Calculated properties

Compound, System, Functional, Remark, Result
TiSi2 grown by thermal ALD on Si-terminated C49 TiSi2(021) (lattice axes ordered a < c < b) with the pulse sequence Ti(C6H6)2 → SiH4 → H2, "doses: 10 Pa for 2 s then 100 Pa for 10 s then 100 Pa for 10 s, with 5 s purges", a mean-field microkinetic model on optB88-vdW//rev-vdW-DF2 (worse than guessing on published processes), "this model missed its lab check; growth from the precursor alone may be false; the model has no sink for the precursor's carbon, so any that stays limits growth; no growth of TiSi2, with solid SiC favoured; that may be false, as this functional puts deposition too far uphill; the lack of growth may be false, as a ligand can't leave in the model", net Si growth per cycle (100 °C) 0.00 atoms/nm²; net Ti growth per cycle (100 °C) 0.00 atoms/nm²; net Si growth per cycle (200 °C) 0.00 atoms/nm²; net Ti growth per cycle (200 °C) 0.00 atoms/nm²; net Si growth per cycle (300 °C) 0.023 atoms/nm²; net Ti growth per cycle (300 °C) 0.011 atoms/nm²
"thermal ALD of Ti5Si3 on Si/Ti-terminated Ti5Si3(0001) from Ti(N(CH3)2)2Cl2, then SiHCl3, then H2", "doses: 10 Pa for 2 s then 100 Pa for 10 s then 100 Pa for 10 s, with 5 s purges", a mean-field microkinetic model on optB88-vdW//rev-vdW-DF2 (worse than guessing on published processes), "this model missed its lab check; growth from the precursor alone may be false; the model has no sink for the precursor's carbon, so any that stays limits growth; some by-products' volatility is assumed; no growth of Ti5Si3; that may be false, as this functional puts deposition too far uphill", net Si growth per cycle (200 °C) -0.081 atoms/nm²; net Ti growth per cycle (200 °C) -0.14 atoms/nm²